manganese distannide [I4/mcm], (110) in-plane biaxial strain of +2.4% / LAK / mean density of states in a window of roughly ±0.2 eV centred on EF: 0.530 states/eV per atom / spin polarization P close to the Fermi level: -30.37 % / largest single-site spin moment (m_max): 3.804 μ_B [lab value: unstrained MnSn2 (I4/mcm): ordered moment 2.33 μB (for Mn)]
LiCuS [Cmcm] / PET-MAD-S 1.6 (machine-learned potential) / E_form: -0.85 eV per atom